## unmodified gold (111), ordered monolayer of the carboxylic acid C12H24O2 (R-COOH → RCOO* + ½ H2, R = undecyl), grafting density 4.58 molecules/nm², 1 per simulation cell
rev-vdW-DF2 results
remark: without the herringbone reconstruction
N_gauche in the tails: 0 per cell
mean count of surface attachment bonds: 2 per molecule
average adsorbate–substrate bond length d(O–Au): 2.24 Å

## anatase-type TiO2 with a clean exposed (101) plane, ordered monolayer of the thiol C6H5F9S (R-SH → RS* + H*, R = 1H,1H,2H,2H-perfluorohexyl, H* on a surface anion), grafting density 3.45 molecules/nm², 2 per simulation cell
rev-vdW-DF2 results
remark: protons moved, so the layer isn't quite the equation's product
N_gauche in the tails: 0 per cell
mean count of surface attachment bonds: 1 per molecule
average adsorbate–substrate bond length d(S–Ti): 2.79 Å